{"compound": "amorphous InGaZnO4", "system": "O atom (bonded to 1 In and 3 Zn; 3.71 Å from the defect) at interstitial H (charge +1; as a hydroxyl; nearest metals Ga at 2.3 Å, Ga at 2.4 Å, Zn at 2.6 Å, Zn at 2.6 Å and Ga at 2.9 Å)", "method": "r2SCAN", "remark": "not checked against measurements; a learned potential made the glass; without the cell's charged background, about 0.2 eV higher per unit of positive charge; with the core hole its sign may differ", "initial-state O 1s binding energy relative to the average for oxygen in the defect-free film [eV]": -0.52, "O 1s BE shift (initial state only, same atom, defective minus pristine) [eV]": 0.16}